When the addition reaction MoOF4 + H2 → MoH(OH)F4 in the gas phase is calculated with ωB97X-D3(BJ), the reaction entropy change ΔS at 298 K and a pressure of 1 bar is -105.7 J/(mol K) and the zero-point energy correction to the reaction enthalpy is 24.8 kJ/mol.